DFT results

Task: estimate the HSE06 on r2SCAN geometries result for an O atom (bonded to 1 In and 2 Ga; 3.10 Å from the defect) at an O vacancy (charge +2; the missing O was bonded to 2 In, 1 Ga and 1 Zn; nearest metals In at 2.3 Å, In at 2.3 Å, Zn at 2.5 Å, Ga at 2.9 Å and Ga at 3.2 Å) in InGaZnO<sub>4</sub> (amorphous) (remark: such values missed their lab check; a learned potential made the glass).
Answer: quadrupole coupling C_Q of ¹⁷O 4.45 MHz